| crystal | case | functional | remark | result |
|---|---|---|---|---|
| bare Ru(0001) | reaction Hf(NO3)4 → HfN4O12* (with its ring open) at a full inhibitor layer of acetylacetone (enol) (bound by Hacac → C5H7O2* + ½ H2; 2.5 per nm²), 1.57 nm² cell | r2SCAN+rVV10 | not checked against measurements; from a constrained structure, not a true saddle; the inhibitors move aside, over an unknown barrier; the top may be a constrained point on the way into the layer | apparent activation energy relative to the separated reactants -0.37 eV |
| amorphous SiO<sub>2</sub> surface with an OH density of 4.1 nm⁻² | reaction O-[C6H15Si]* + MoCl5 → O-MoCl4* + [C6H15Si]Cl at a full inhibitor layer of butyl(dimethylamino)dimethylsilane (bound by SiMe2(nBu)(NMe2) + H* → SiC6H15* + C2H7N; 2.1 per nm²), less one molecule per cell,, 1.45 nm² surface unit cell | rev-vdW-DF2//r2SCAN+rVV10 | not checked against measurements; one patch of a glass that a learned potential made; the slab has a lower form | apparent activation energy relative to the separated reactants 1.43 eV; reaction barrier from the adsorbed state 2.05 eV; ΔE<sub>rxn</sub> (separated reactants → adsorbed products) 0.14 eV; overall reaction energy, separated reactants to separated products 0.21 eV |
| clean W(110) surface | reaction Mo(NtBu)2(NMe2)2 → Mo(NtBu)(NMe2)2* + NtBu* (Mo(NtBu)2(NMe2)2 = bis(tert-butylimido)bis(dimethylamido)molybdenum) at a full inhibitor layer of butanal (bound by butanal → C4H7O* + ½ H2; 4.0 per nm²), less one molecule per cell,, 1.48 nm² surface unit cell | rev-vdW-DF2//r2SCAN+rVV10 | not checked against measurements; an unconfirmed saddle; its electronic state is in doubt | apparent activation energy relative to the separated reactants 1.63 eV; reaction barrier from the adsorbed state 2.50 eV; change in transition-state energy on inhibition, inhibited minus uninhibited, most favourable site on each surface 6.08 eV |
| amorphous HfO<sub>2</sub> surface with an OH density of 6.7 nm⁻² | reaction [C6H6N]* + MoO2Cl2 → Cl* + [C6H6N]MoO2Cl at a full inhibitor layer of aniline (bound by aniline + OH* → C6H6N* + H2O; 4.2 per nm²), less one molecule per cell,, 1.19 nm² surface unit cell | optB88-vdW//r2SCAN+rVV10 | not checked against measurements; from a constrained structure, not a true saddle; one patch of a glass that a learned potential made; the constraint may raise the top | apparent activation energy relative to the separated reactants -0.14 eV; reaction barrier from the adsorbed state 1.00 eV |
| amorphous Si3N4 with 4.3 NH2 and 4.3 NH per nm² | reaction [C5H7O2]* + Mo(NtBu)2(NMe2)2 → NMe2* + [C5H7O2]Mo(NtBu)2(NMe2) (Mo(NtBu)2(NMe2)2 = bis(tert-butylimido)bis(dimethylamido)molybdenum) at a full inhibitor layer of acetylacetone (enol) (bound by Hacac + NH2* → C5H7O2* + NH3; 3.4 per nm²), less one molecule per cell,, 1.16 nm² cell | HSE06-D3(BJ)//r2SCAN+rVV10 | not checked against measurements; from a constrained structure, not a true saddle; its edge-sharing tetrahedra may be unusually reactive; one patch of a glass that a learned potential made; the slab has a lower form | apparent activation energy relative to the separated reactants 3.91 eV |
| amorphous Al2O3 with 7.2 OH per nm² | reaction [C2H3O2]* + Mo(MeCp)(CO)2(NO) → [C2H3O2]Mo(MeCp)(CO)(NO)* + CO (Mo(MeCp)(CO)2(NO) = dicarbonyl(methylcyclopentadienyl)(nitrosyl)molybdenum) at a full inhibitor layer of acetic acid (bound by AcOH + OH* → C2H3O2* + H2O; 5.4 per nm²), 1.11 nm² cell | r2SCAN+rVV10 | not checked against measurements; from a constrained structure, not a true saddle; one patch of a glass that a learned potential made; the reference layer relaxed to a lower form; the slab has a lower form | apparent activation energy relative to the separated reactants 0.95 eV; reaction barrier from the adsorbed state 1.65 eV |
| clean Mo(110) surface | reaction [C6H5N]H* + GaCl3 → [C6H5N]GaCl2* + HCl at a full inhibitor layer of aniline (bound by aniline → C6H6N* + ½ H2; 2.6 per nm²), 1.54 nm² surface unit cell | optB88-vdW//r2SCAN+rVV10 | not checked against measurements; from a constrained structure, not a true saddle; the true top may be higher | apparent activation energy relative to the separated reactants 0.53 eV; reaction barrier from the adsorbed state 2.00 eV |
| bare TiN(100) | reaction IiPr → C9H15N2* + H* (by C-H scission, on the surface's metal atoms; IiPr = 1,3-diisopropylimidazol-2-ylidene), 1.16 nm² cell | r2SCAN+rVV10 | this method missed its lab check on barriers | apparent activation energy relative to the separated reactants -0.07 eV |